At the r2SCAN+rVV10 with HSE06 band edges level, a ZrSeS/MoTe2 heterobilayer shows a conduction band offset of ZrSeS with respect to MoTe2 of -1.015 eV. At the r2SCAN meta-GGA level, the amorphous Al2O3–largely disordered Ta3Ba interface, interfacial oxygen 7 nm⁻² (remark: a learned potential made the glass) shows a Φm of the separated electrode of 2.621 eV. According to r2SCAN+rVV10 with HSE06 band edges, Pm-3m HfIr3(100) on P21/m Y2S3(10-1) (remark: this method failed a lab check: a barrier's change between two metals on one substrate) has an n-type barrier height of 0.20 eV and a p-type barrier height of 2.15 eV. According to r2SCAN with HSE06 band edges, the WSi2–CdSe(0001) interface (remark: this method failed a lab check: a barrier's change between two contacts on one III–V crystal; this method failed a lab check: a barrier's change between two nitrides or other such compounds on Si or Ge) has an n-type barrier height of -0.46 eV and a p-type barrier height of 1.88 eV. At the r2SCAN+rVV10 with HSE06 band edges level, R-3 La4Ti3O12(0001) on C2/c Nb2O5(100) shows a valence band offset of La4Ti3O12 with respect to Nb2O5 of 0.74 eV and a conduction band offset of La4Ti3O12 with respect to Nb2O5 of 1.13 eV. According to r2SCAN+rVV10, CuPd(110) deposited on Na2O(111) (antifluorite type) has an equilibrium interfacial distance d0 of 2.69 angstrom. At the r2SCAN+rVV10 level, MoSi2(110) (I4/mmm) deposited on InSe(0001) (P-6m2) (remark: this method failed a lab check: work of separation) shows an ideal work of separation (W_sep) of 0.60 J/m2. At the HSE06 + SOC level, Si0.96875Ge0.03125/Si0.84375Ge0.15625, (001) orientation, at the in-plane lattice constant of Si shows a conduction band offset of Si0.84375Ge0.15625 with respect to Si0.96875Ge0.03125 of 0.034 eV, a valence band offset of Si0.96875Ge0.03125 with respect to Si0.84375Ge0.15625 of -0.130 eV, a calculated band gap of Si0.96875Ge0.03125 of 1.097 eV and a calculated band gap of Si0.84375Ge0.15625 of 1.001 eV. At the r2SCAN with HSE06 band edges level, the Ir2P–Si(100) interface (remark: this method failed its lab check) shows an n-type barrier height of 0.52 eV and a p-type barrier height of 0.60 eV. According to HSE06 + SOC, Hg0.3125Zn0.6875S/Hg0.375Zn0.625S0.5Se0.5 on GaAs(001) has a conduction band offset of Hg0.375Zn0.625S0.5Se0.5 with respect to Hg0.3125Zn0.6875S of -0.237 eV, a valence band offset of Hg0.3125Zn0.6875S with respect to Hg0.375Zn0.625S0.5Se0.5 of -0.275 eV, a calculated band gap of Hg0.3125Zn0.6875S of 1.971 eV and a calculated band gap of Hg0.375Zn0.625S0.5Se0.5 of 1.458 eV. According to r2SCAN+rVV10, Ir(001) on CaF2(111) (fluorite structure) has an equilibrium interfacial distance d0 of 2.34 angstrom. According to r2SCAN+rVV10, NdTe(100) (Fm-3m) deposited on TiSi2(111) (Fddd) has an ideal work of separation (W_sep) of 1.28 J/m2, a smallest cross-interface atomic separation of 2.90 angstrom and a Φ(NdTe) − Φ(TiSi2) of -1.26 eV.